[PBEsol ΔSCF on r²SCAN+rVV10 geometries] clean Cu(111) surface, surface Cu atom (bonded to 9 Cu, and to N of the adsorbate; 0.2 Å above the adsorbate-free surface's top heavy atom) beside intact adsorbed tBuNH2, coverage 1.14 per nm² (remark: its lab check passed, but had no case like this): core-level Cu 2p3/2 binding energy (from the Fermi level, calibrated to one measured line) = 932.52 eV, core-level Cu 2p3/2 binding-energy shift (relative to the substrate's own line) = -0.29 eV